Crystal; Symmetry; Case; Functional; Remark; Result
V2Cu5Pd; C222; -; PBEsol+DMFT; not the ground state; "max. long-lived d moment (PM state) 2.363 μ_B; largest instantaneous d-shell magnetic moment 2.850 μ_B"
MnIn2; P4/mmm; -; PBEsol+DMFT; -; "max. long-lived d moment (PM state) 3.112 μ_B; largest instantaneous d-shell magnetic moment 3.356 μ_B"
VRh3; Pm-3m; ε = +1.5% along [111], all other strain components zero; PBEsol+DMFT; -; "max. long-lived d moment (PM state) 0.131 μ_B; largest instantaneous d-shell magnetic moment 1.866 μ_B; quasi-particle mass in units of the bare band mass 1.207"
YCo2Ge2; I4/mmm; +1.5% biaxial strain in the (001) plane; PBEsol+DMFT; -; "max. long-lived d moment (PM state) 0.260 μ_B; largest instantaneous d-shell magnetic moment 1.420 μ_B; quasi-particle mass in units of the bare band mass 1.413"
C54 TiSi2; Fddd; -2.4% biaxial strain in the (001) plane; PBEsol+DMFT; -; "max. long-lived d moment (PM state) 0.086 μ_B; largest instantaneous d-shell magnetic moment 1.642 μ_B; quasi-particle mass in units of the bare band mass 1.093"
LaTiN2; P4/mmm; -; PBEsol+DMFT; -; "max. long-lived d moment (PM state) 0.110 μ_B; largest instantaneous d-shell magnetic moment 1.378 μ_B; quasi-particle mass in units of the bare band mass 1.104"
LaCo3Pd2; Cmmm; [010] axis strained uniaxially by -1%; PBEsol+DMFT; -; "max. long-lived d moment (PM state) 1.222 μ_B; largest instantaneous d-shell magnetic moment 1.727 μ_B; quasi-particle mass in units of the bare band mass 3.437"
TiMnTe4; P-3m1; -; PBEsol+DMFT; -; "max. long-lived d moment (PM state) 3.092 μ_B; largest instantaneous d-shell magnetic moment 3.326 μ_B"